First-principles data

Crystal  System  Theory  Remark  Result
dimerized Si(100)-(2×1) with one terminal Si-H bond per dimer atom  etch step F2(g) → F (on a further Si and a further Si) + F (on a further Si), with the surface's Si-Si and Si-Si parted (the first reaction of F2 near the Si-O back bond of (*O)(*Si)(*SiH)SiH; O inserted in one of its back bonds), in-plane cell area of 1.18 nm²  r2SCAN+rVV10  not checked against measurements  reaction energy ΔEr (product relative to isolated reactants) -5.45 eV
InGaZnO4 in the amorphous state  O atom (bonded to 3 In and 1 Ga; 3.99 Å from the defect) at an O vacancy holding one H (charge +1; as H on metal; the missing O was bonded to 1 In and 2 Ga; nearest metals Ga at 1.9 Å, Ga at 2.1 Å, In at 2.3 Å, Zn at 2.8 Å and Zn at 3.1 Å)  DFT (r2SCAN)  not checked against measurements; a learned potential made the glass; includes a lasting rearrangement of the glass; without the cell's charged background, about 0.2 eV higher per unit of positive charge; with the core hole its sign may differ  O 1s XPS binding energy shift (initial-state approximation) referenced to the mean of all O sites in the defect-free film -0.27 eV; O 1s BE shift (initial state only, same atom, defective minus pristine) 0.10 eV
amorphous SiO2 with 4.1×10¹⁴ OH/cm²  bis(ethylcyclopentadienyl)ruthenium adsorbed on a full inhibitor layer of butanoic acid (bound by nPrCOOH + OH* → C4H7O2* + H2O; 3.4 per nm²), 1.45 nm² slab cell, gas phase at 10 Pa  transition-state theory on r2SCAN+rVV10  not checked against measurements; one patch of a glass that a learned potential made; the slab has a lower form; with estimated vibrations  base-10 logarithm of the equilibrium fractional coverage of the intact adsorbate at 250 °C, without reactions -7.0
clean Ru(0001)  C atom (bonded to H, 2 C and Hf; one of 5 alike) of intact adsorbed HfCp(NMe2)3, adsorbate coverage of 0.99 per nm²  r2SCAN on r2SCAN+rVV10 geometries  the hole is probably overscreened in this small cell; a charge-transfer final state, so the main line may lie higher  Bader charge on C in the core-hole state, including the charge of the hole -1.29 e; increase in the adsorbate's Bader electron population with the core hole (an overestimate of the charge transfer) 0.81